[DFT (r2SCAN)] Mg2FeIr2 [C2/m]: heat of formation = -0.24 eV/atom
[r2SCAN+rVV10] Ca₂Ag₅Bi₅Ge₅(OH)Se₁₆F [P2₁/m]: volume = 22.5 Å3/atom
[DFT (r2SCAN)] Al₂TiN₄H₂ [R3̄m]: volume = 9.7 Å3/atom
[r2SCAN+rVV10] Cs2LiInBi2 [P-4m2]: volume = 37.3 Å3/atom
[DFT-PBEsol] Sc₈C₅H₃ [P4̄m2]: heat of formation = -0.60 eV/atom
[DFT (r2SCAN)] NbOsAs [F4̄3m]: volume = 17.9 Å3/atom
[DFT (r2SCAN)] Ta₃Au [P4/nmm]: ρ = 17.29 g/cm3, signed distance to the hull of all other phases (positive above) = 13 meV atom⁻¹, cohesive energy = 6.92 eV/atom, DOS(E_F) = 0.75 per eV per atom
[r2SCAN+U+rVV10] MnSbS2Br [C2/m], (001) surface: surface energy per unit area = 0.32 J/m^2